[r2SCAN+rVV10 with HSE06 band edges] MoTe2 on ZrS2 (remark: unreliable, as it has next to no gap; this method failed a lab check: barrier for holes): hole barrier from the lower sheet into the upper = -1.73 eV
[r2SCAN+rVV10 with HSE06 band edges] PdS2 on HfSSe (remark: this method failed a lab check: barrier for holes): hole barrier from the lower sheet into the upper = 0.0317 eV
[r2SCAN+rVV10 with HSE06 band edges] bilayer with WS2 on top of SnS2 (remark: this method failed a lab check: barrier for holes): hole barrier from the lower sheet into the upper = -1.52 eV
[r2SCAN+rVV10 with HSE06 band edges] bilayer with ZrSeS on top of ZrSe2 (remark: this method failed a lab check: barrier for holes): hole barrier from the lower sheet into the upper = 0.253 eV
[r2SCAN+rVV10 with HSE06 band edges] bilayer with ZrSe3 on top of MoSi2N4 (remark: this method failed a lab check: barrier for holes): hole barrier from the lower sheet into the upper = -0.199 eV
[r2SCAN+rVV10 with HSE06 band edges] PbI2 on In2Se3-oct (remark: this method failed a lab check: barrier for holes): hole barrier from the lower sheet into the upper = -0.0657 eV
[r2SCAN+rVV10 with HSE06 band edges] bilayer with MoTe2 on top of GeSe (remark: this method failed a lab check: barrier for holes): hole barrier from the lower sheet into the upper = 0.120 eV
[r2SCAN+rVV10 with HSE06 band edges] MgBr2 on ZrS3 (remark: this method failed a lab check: barrier for holes): hole barrier from the lower sheet into the upper = 1.42 eV